Simulation summary

r2SCAN+SOC predicts that a (11-20)-oriented IrCu3 surface [R-3m] (thickness t = 6.5 Å) has a density of states N(E) averaged over approximately EF ± 0.2 eV of 0.689 states/eV per atom.
r2SCAN predicts that a (10-10)-oriented Nb4V2Mo3 surface [P-3m1] (thickness t = 15.5 Å) has a density of states N(E) averaged over approximately EF ± 0.2 eV of 1.035 states/eV per atom.
r2SCAN gives a (100)-oriented Pd2AuAg2In2 surface [C2/m] (thickness t = 13.7 Å) a density of states N(E) averaged over approximately EF ± 0.2 eV of 0.329 states/eV per atom.
HSE06 gives a (001)-oriented PdAuBi4 surface [P2_1/c] (thickness t = 10.2 Å) a density of states N(E) averaged over approximately EF ± 0.2 eV of 0.375 states/eV per atom.
SCAN+rVV10 predicts that the (0001) surface of CoNi2Al4 [R-3m] (12.9 Å film) has a density of states N(E) averaged over approximately EF ± 0.2 eV of 0.166 states/eV per atom.
r2SCAN+D3(BJ)-ATM+SOC gives a (11-20)-oriented ZrNb3N4 surface [P-6m2] (thickness t = 7.5 Å) a density of states N(E) averaged over approximately EF ± 0.2 eV of 0.582 states/eV per atom.
HSEsol gives a (001)-oriented Au3InGaSb surface [P2_1/m] (thickness t = 8.1 Å) a density of states N(E) averaged over approximately EF ± 0.2 eV of 0.260 states/eV per atom.
rev-vdW-DF2 gives a (100)-oriented Mg2InBi surface [Pmmn] (thickness t = 13.3 Å) (remark: doubtful: the cells may differ in a second way, such as a distortion that only some of them made, so their differences needn't come from the stated change) a density of states N(E) averaged over approximately EF ± 0.2 eV of 0.486 states/eV per atom.